[scalar-relativistic ωB97M-V] isolated neutral B–Re atom pair, lowest electronic state found, relative to the separate atoms (remark: not checked against measurements; lacks spin-orbit coupling, which matters here): pair interaction energy at an interatomic distance of 0.7 Å = 189.5 eV, pair interaction energy at an interatomic distance of 0.8 Å = 111.5 eV, pair interaction energy at an interatomic distance of 0.9 Å = 66.63 eV, pair interaction energy at an interatomic distance of 1 Å = 39.74 eV, pair interaction energy at an interatomic distance of 1.1 Å = 22.76 eV, pair interaction energy at an interatomic distance of 1.2 Å = 12.15 eV
[scalar-relativistic r2SCAN] pair of neutral Xe atoms in vacuum, lowest electronic state found, relative to the separate atoms (remark: this method missed its lab check on noble gases' repulsion below 80 eV): pair interaction energy at an interatomic distance of 3.75 Å = 0.071 eV, pair interaction energy at an interatomic distance of 4 Å = 0.019 eV
[scalar-relativistic Hartree-Fock] pair of neutral P atoms in vacuum, lowest electronic state found, relative to the separate atoms (remark: not checked against measurements): pair interaction energy at an interatomic distance of 1.5 Å = 3.270 eV, pair interaction energy at an interatomic distance of 1.6 Å = 0.454 eV, pair interaction energy at an interatomic distance of 1.8 Å = -1.652 eV
[scalar-relativistic CCSD(T)] isolated neutral Kr–Hg atom pair, lowest electronic state found, relative to the separate atoms (remark: not checked against measurements): pair interaction energy at an interatomic distance of 0.5 Å = 3409.0 eV, pair interaction energy at an interatomic distance of 0.6 Å = 1832.5 eV, pair interaction energy at an interatomic distance of 0.7 Å = 1070.1 eV, pair interaction energy at an interatomic distance of 0.8 Å = 652.2 eV, pair interaction energy at an interatomic distance of 0.9 Å = 403.5 eV, pair interaction energy at an interatomic distance of 1 Å = 253.5 eV
[scalar-relativistic LDA] isolated neutral Al–Re atom pair, lowest electronic state found, relative to the separate atoms (remark: not checked against measurements; lacks spin-orbit coupling, which matters here): pair interaction energy at an interatomic distance of 1.5 Å = 11.11 eV, pair interaction energy at an interatomic distance of 1.6 Å = 6.269 eV, pair interaction energy at an interatomic distance of 1.8 Å = 0.731 eV, pair interaction energy at an interatomic distance of 2 Å = -1.599 eV, pair interaction energy at an interatomic distance of 2.2 Å = -2.284 eV
[scalar-relativistic PBE0] isolated neutral B–Ne atom pair, lowest electronic state found, relative to the separate atoms (remark: not checked against measurements): pair interaction energy at an interatomic distance of 2 Å = 0.416 eV, pair interaction energy at an interatomic distance of 2.2 Å = 0.211 eV, pair interaction energy at an interatomic distance of 2.4 Å = 0.099 eV, pair interaction energy at an interatomic distance of 2.6 Å = 0.042 eV
[scalar-relativistic LDA] isolated neutral Al–Ar atom pair, lowest electronic state found, relative to the separate atoms (remark: not checked against measurements): pair interaction energy at an interatomic distance of 0.9 Å = 104.6 eV, pair interaction energy at an interatomic distance of 1 Å = 73.45 eV, pair interaction energy at an interatomic distance of 1.1 Å = 50.49 eV, pair interaction energy at an interatomic distance of 1.2 Å = 34.04 eV, pair interaction energy at an interatomic distance of 1.3 Å = 22.75 eV, pair interaction energy at an interatomic distance of 1.4 Å = 15.19 eV
[scalar-relativistic Hartree-Fock] isolated neutral Na–Ir atom pair, lowest electronic state found, relative to the separate atoms (remark: not checked against measurements): pair interaction energy at an interatomic distance of 0.25 Å = 8070.2 eV, pair interaction energy at an interatomic distance of 0.3 Å = 5142.9 eV, pair interaction energy at an interatomic distance of 0.35 Å = 3442.1 eV, pair interaction energy at an interatomic distance of 0.4 Å = 2399.8 eV, pair interaction energy at an interatomic distance of 0.45 Å = 1719.1 eV, pair interaction energy at an interatomic distance of 0.5 Å = 1249.0 eV
[scalar-relativistic r2SCAN] isolated neutral Ni–Y atom pair, lowest electronic state found, relative to the separate atoms (remark: not checked against measurements): pair interaction energy at an interatomic distance of 2 Å = -2.740 eV
[scalar-relativistic ωB97M-V] isolated neutral Cl–Rb atom pair, lowest electronic state found, relative to the separate atoms (remark: not checked against measurements): pair interaction energy at an interatomic distance of 1.8 Å = 4.848 eV, pair interaction energy at an interatomic distance of 2 Å = -0.018 eV, pair interaction energy at an interatomic distance of 2.2 Å = -2.587 eV
[scalar-relativistic LDA] an isolated pair of neutral Sn and Sb atoms, lowest electronic state found, relative to the separate atoms (remark: not checked against measurements): pair interaction energy at an interatomic distance of 0.8 Å = 718.9 eV, pair interaction energy at an interatomic distance of 0.9 Å = 458.2 eV, pair interaction energy at an interatomic distance of 1 Å = 289.6 eV, pair interaction energy at an interatomic distance of 1.1 Å = 183.2 eV, pair interaction energy at an interatomic distance of 1.2 Å = 116.8 eV, pair interaction energy at an interatomic distance of 1.3 Å = 75.08 eV
[scalar-relativistic PBE0] an isolated pair of neutral Mg and Se atoms, lowest electronic state found, relative to the separate atoms (remark: not checked against measurements): pair interaction energy at an interatomic distance of 1.8 Å = 0.578 eV, pair interaction energy at an interatomic distance of 2 Å = -1.308 eV, pair interaction energy at an interatomic distance of 2.2 Å = -1.856 eV
[scalar-relativistic ωB97M-V] isolated neutral Sn–Tl atom pair, lowest electronic state found, relative to the separate atoms (remark: not checked against measurements): pair interaction energy at an interatomic distance of 0.9 Å = 544.9 eV, pair interaction energy at an interatomic distance of 1 Å = 348.4 eV, pair interaction energy at an interatomic distance of 1.1 Å = 224.8 eV
[scalar-relativistic MP2] isolated neutral Sr–Tl atom pair, lowest electronic state found, relative to the separate atoms (remark: not checked against measurements; lacks spin-orbit coupling, which matters here): pair interaction energy at an interatomic distance of 3 Å = 0.085 eV
[scalar-relativistic Hartree-Fock] isolated neutral P–Ar atom pair, lowest electronic state found, relative to the separate atoms (remark: not checked against measurements): pair interaction energy at an interatomic distance of 0.45 Å = 909.0 eV, pair interaction energy at an interatomic distance of 0.5 Å = 678.9 eV, pair interaction energy at an interatomic distance of 0.6 Å = 409.0 eV, pair interaction energy at an interatomic distance of 0.7 Å = 267.7 eV, pair interaction energy at an interatomic distance of 0.8 Å = 184.5 eV, pair interaction energy at an interatomic distance of 0.9 Å = 127.8 eV
[scalar-relativistic CCSD(T)] isolated neutral Rb–Sr atom pair, lowest electronic state found, relative to the separate atoms (remark: not checked against measurements): pair interaction energy at an interatomic distance of 0.9 Å = 301.7 eV, pair interaction energy at an interatomic distance of 1 Å = 206.6 eV, pair interaction energy at an interatomic distance of 1.1 Å = 144.2 eV, pair interaction energy at an interatomic distance of 1.2 Å = 102.3 eV, pair interaction energy at an interatomic distance of 1.3 Å = 73.24 eV, pair interaction energy at an interatomic distance of 1.4 Å = 52.64 eV
[scalar-relativistic CCSD(T)] isolated neutral Ne–Ru atom pair, lowest electronic state found, relative to the separate atoms (remark: not checked against measurements): pair interaction energy at an interatomic distance of 2 Å = 1.254 eV, pair interaction energy at an interatomic distance of 2.2 Å = 0.633 eV, pair interaction energy at an interatomic distance of 2.4 Å = 0.338 eV, pair interaction energy at an interatomic distance of 2.6 Å = 0.186 eV, pair interaction energy at an interatomic distance of 2.8 Å = 0.103 eV, pair interaction energy at an interatomic distance of 3 Å = 0.056 eV
[scalar-relativistic LDA] isolated neutral Ti–Sn atom pair, lowest electronic state found, relative to the separate atoms (remark: not checked against measurements): pair interaction energy at an interatomic distance of 1.2 Å = 68.15 eV, pair interaction energy at an interatomic distance of 1.3 Å = 44.62 eV, pair interaction energy at an interatomic distance of 1.4 Å = 28.88 eV, pair interaction energy at an interatomic distance of 1.5 Å = 18.20 eV, pair interaction energy at an interatomic distance of 1.6 Å = 11.17 eV, pair interaction energy at an interatomic distance of 1.8 Å = 3.256 eV
[scalar-relativistic r2SCAN] isolated neutral As–Cd atom pair, lowest electronic state found, relative to the separate atoms (remark: not checked against measurements): pair interaction energy at an interatomic distance of 0.3 Å = 9673.3 eV, pair interaction energy at an interatomic distance of 0.35 Å = 6496.3 eV, pair interaction energy at an interatomic distance of 0.4 Å = 4583.1 eV, pair interaction energy at an interatomic distance of 0.45 Å = 3261.4 eV, pair interaction energy at an interatomic distance of 0.5 Å = 2321.2 eV, pair interaction energy at an interatomic distance of 0.6 Å = 1269.4 eV
[scalar-relativistic LDA] an isolated pair of neutral F and Xe atoms, lowest electronic state found, relative to the separate atoms (remark: not checked against measurements): pair interaction energy at an interatomic distance of 0.5 Å = 943.5 eV, pair interaction energy at an interatomic distance of 0.6 Å = 540.4 eV, pair interaction energy at an interatomic distance of 0.7 Å = 330.8 eV, pair interaction energy at an interatomic distance of 0.8 Å = 207.5 eV, pair interaction energy at an interatomic distance of 0.9 Å = 127.8 eV, pair interaction energy at an interatomic distance of 1 Å = 77.27 eV
[scalar-relativistic Hartree-Fock] isolated neutral Ti–Y atom pair, lowest electronic state found, relative to the separate atoms (remark: not checked against measurements): pair interaction energy at an interatomic distance of 0.25 Å = 9056.2 eV, pair interaction energy at an interatomic distance of 0.3 Å = 5983.0 eV, pair interaction energy at an interatomic distance of 0.35 Å = 4114.7 eV, pair interaction energy at an interatomic distance of 0.4 Å = 2825.4 eV, pair interaction energy at an interatomic distance of 0.45 Å = 2012.3 eV, pair interaction energy at an interatomic distance of 0.5 Å = 1483.8 eV
[scalar-relativistic r2SCAN] isolated neutral Na–Ge atom pair, lowest electronic state found, relative to the separate atoms (remark: not checked against measurements): pair interaction energy at an interatomic distance of 1.6 Å = 5.535 eV, pair interaction energy at an interatomic distance of 1.8 Å = 2.191 eV, pair interaction energy at an interatomic distance of 2 Å = 0.278 eV, pair interaction energy at an interatomic distance of 2.2 Å = -0.764 eV, pair interaction energy at an interatomic distance of 2.4 Å = -1.274 eV
[scalar-relativistic CCSD(T)] isolated neutral Ga–Rb atom pair, lowest electronic state found, relative to the separate atoms (remark: not checked against measurements): pair interaction energy at an interatomic distance of 0.9 Å = 208.6 eV, pair interaction energy at an interatomic distance of 1 Å = 135.4 eV, pair interaction energy at an interatomic distance of 1.1 Å = 90.56 eV, pair interaction energy at an interatomic distance of 1.2 Å = 61.64 eV, pair interaction energy at an interatomic distance of 1.3 Å = 42.41 eV, pair interaction energy at an interatomic distance of 1.4 Å = 29.46 eV
[scalar-relativistic ωB97M-V] isolated neutral Kr–W atom pair, lowest electronic state found, relative to the separate atoms (remark: not checked against measurements; lacks spin-orbit coupling, which matters here): pair interaction energy at an interatomic distance of 1.1 Å = 144.7 eV, pair interaction energy at an interatomic distance of 1.2 Å = 95.29 eV, pair interaction energy at an interatomic distance of 1.3 Å = 63.94 eV, pair interaction energy at an interatomic distance of 1.4 Å = 42.98 eV, pair interaction energy at an interatomic distance of 1.5 Å = 28.80 eV, pair interaction energy at an interatomic distance of 1.6 Å = 19.30 eV